Computed values

Task: estimate the PBE+D3(BJ) result for Hg4Se3S (P-43m) (+2.4% biaxial strain in the (001) plane).
Answer: V/N 29.1 Å3/atom